Task: estimate the PBE result for C_i (q = 0) in MoSi3C4 [P3m1] (32 atoms/cell).
Answer: density of states within about 0.4 eV of the Fermi level 0.244 states/eV per atom

Q: What does LDA give for W2Pt4NiSi5 [Pm]?
A: The density of states within about 0.4 eV of the Fermi level is 0.443 states/eV per atom.